First-principles data

r2SCAN meta-GGA predicts that the (001) surface of RuNi4 (space group Immm) (6.2 Å film) has a surface energy σ of 2.42 J m-2.
LDA (VWN) gives the (110) surface of NbRu2Fe (space group P4/mmm) (8.8 Å film) (remark: doubtful: it includes the strain energy of another functional's geometry) a surface energy σ of 2.61 J m-2.
HISS predicts that a (11-20) slab of lithium hexafluorozirconate (Li2ZrF6) (space group P-31m) (5.0 Å thick film) (remark: doubtful: it includes the strain energy of another functional's geometry) has a surface energy σ of 0.46 J m-2.
GGA-PBEsol gives Sc5Sb4Te(0 0 1) (space group I4/m) (11.6 Å thick film) a surface energy σ of 0.58 J m-2.
DFT-LDA predicts that SrAuBi(1 1 0) (space group F-43m) (7.5 Å thick film) (remark: doubtful: it includes the strain energy of another functional's geometry) has a surface energy σ of 0.88 J m-2.
r2SCAN meta-GGA gives the (11-20) surface of Sc2SbTe (space group R3m) (4.0 Å film) a surface energy σ of 0.72 J m-2.
HSE06 hybrid DFT gives the (100) surface of BaNi2Si (space group Pmmn) (8.0 Å film) (remark: doubtful: it includes the strain energy of another functional's geometry) a surface energy σ of 1.08 J m-2.
r2SCAN+D3(BJ) predicts that the (11-20) surface of HfTiPd4Al2 (space group P-6m2) (4.2 Å film) has a surface energy σ of 2.11 J m-2.
PET-OMat-S (machine-learned potential) predicts that Sr4PbS5(1 1 0) (space group I4/m) (20.0 Å thick film) has a surface energy σ of 0.59 J m-2.
DFT-LDA predicts that LaRhNiGa2(1 0 0) (space group P4/nmm) (8.5 Å thick film) (remark: doubtful: it includes the strain energy of another functional's geometry) has a surface energy σ of 1.56 J m-2.
HSE06 hybrid DFT predicts that SrRuGe3(11-20) (space group P63/mmc) (12.3 Å thick film) (remark: doubtful: it includes the strain energy of another functional's geometry) has a surface energy σ of 1.19 J m-2.
HSE06 hybrid DFT predicts that the (010) surface of Sc3Hf2NbN6 (space group C2/m) (9.4 Å film) (remark: doubtful: it includes the strain energy of another functional's geometry) has a surface energy σ of 3.12 J m-2.
HSEsol predicts that the (100) surface of BaPt2As2 (space group I4/mmm) (6.7 Å film) (remark: doubtful: it includes the strain energy of another functional's geometry) has a surface energy σ of 1.00 J m-2.
N12 predicts that the (010) surface of TiMo8 (space group C2/m) (6.6 Å film) (remark: doubtful: it includes the strain energy of another functional's geometry) has a surface energy σ of 3.14 J m-2.
GGA-PBEsol gives MgTi2Ga2(1 0 0) (space group P4/mbm) (10.4 Å thick film) a surface energy σ of 1.94 J m-2.
LDA+U predicts that Al2V2O7(0 0 1) (space group C2/c) (14.5 Å thick film) (remark: doubtful: it includes the strain energy of another functional's geometry) has a surface energy σ of 1.19 J m-2.
PET-OMAD-S (machine-learned potential) gives BaI4(0 1 0) (space group P-1) (15.7 Å thick film) a surface energy σ of 0.17 J m-2.
GGA-PBEsol predicts that CdBiSb(11-20) (space group P3m1) (6.4 Å thick film) has a surface energy σ of 0.44 J m-2.
r2SCAN+rVV10 predicts that the (010) surface of La3FeAu (space group C2/m) (3.8 Å film) (remark: doubtful: it includes the strain energy of another functional's geometry) has a surface energy σ of 0.98 J m-2.
HSEsol gives the (100) surface of PtNi8 (space group I4/mmm) (7.5 Å film) (remark: doubtful: it includes the strain energy of another functional's geometry) a surface energy σ of 1.84 J m-2.
r2SCAN+rVV10 gives CdZn2Se2Te(11-20) (space group P3m1) (8.4 Å thick film) a surface energy σ of 0.43 J m-2.
r2SCAN+D3(BJ)-ATM predicts that Zr3NbCu2(1 0 1) (space group P4/mmm) (9.3 Å thick film) has a surface energy σ of 2.21 J m-2.
HSE06 hybrid DFT predicts that RuCo5Al6(0 1 0) (space group Cmmm) (12.1 Å thick film) (remark: doubtful: it includes the strain energy of another functional's geometry) has a surface energy σ of 2.74 J m-2.
GGA-PBEsol predicts that Sc4TiN4(1 0 0) (space group I4/m) (7.0 Å thick film) has a surface energy σ of 1.97 J m-2.